{"compound": "B atom inserted into amorphous TaN", "system": "relaxed from the largest voids, site-averaged", "method": "DFT-r2SCAN", "remark": "this method missed its lab check; a learned potential made the glass; single hops understate the barrier to diffusion", "barrier of the easiest single hop [eV]": 1.08, "solution energy at the easiest hop's saddle (against bulk B) [eV]": 1.61}
{"compound": "Ir atom inserted into amorphous Hf41Si11N48", "system": "relaxed from the largest voids, site-averaged", "method": "PBEsol on r2SCAN geometries", "remark": "the same calculation in r2SCAN missed its lab check; a learned potential made the glass; single hops understate the barrier to diffusion", "barrier of the easiest single hop [eV]": 1.91, "solution energy at the easiest hop's saddle (against bulk Ir) [eV]": 1.26}
{"compound": "an extra Sn atom in amorphous WN", "system": "relaxed from the largest voids, mean over sites", "method": "RPBE on r2SCAN geometries", "remark": "the same calculation in r2SCAN missed its lab check; a learned potential made the glass; other atoms move most in some hops; the glass settled further at some sites; single hops understate the barrier to diffusion", "barrier of the easiest single hop [eV]": 1.42, "solution energy at the easiest hop's saddle (against bulk Sn) [eV]": 3.54}
{"compound": "Ag atom inserted into amorphous Ta2N", "system": "relaxed from the largest voids, site-averaged", "method": "PBEsol on r2SCAN geometries", "remark": "the same calculation in r2SCAN missed its lab check; a learned potential made the glass; other atoms move most in some hops; single hops understate the barrier to diffusion", "barrier of the easiest single hop [eV]": 2.14, "solution energy at the easiest hop's saddle (against bulk Ag) [eV]": 3.04}